DFT results

According to DFT-HSE06, a Sc–Sc defect pair (Sc_Mg–Sc_Mg) in rock-salt MgO (charge 0, spin 1, about D2h symmetry, nucleus: Mg with 6 O at 2.08 to 2.15 Å, 2.95 Å from the atom with the most spin, mean of 4 alike) (remark: the isotropic part lacks core polarization) has a ²⁵Mg Fermi contact term a_iso of -0.09 MHz and a b(²⁵Mg) = (A∥ − a)/2 of -0.24 MHz.